Simulation summary

Task: estimate the LAK result for Sn₄TeSe₃ (space group Pm3̄m) (remark: doubtful: it includes the strain energy of another functional's geometry).
Answer: energy of mixing ΔE_mix (reference states: SnTe and SnSe, both in space group Fm3̄m) 22.81 meV atom⁻¹

Task: estimate the LAK result for Sn4Te3Se (space group Pm-3m) (remark: doubtful: it includes the strain energy of another functional's geometry).
Answer: energy of mixing ΔE_mix (reference states: SnTe and SnSe, both in space group Fm3̄m) 19.76 meV atom⁻¹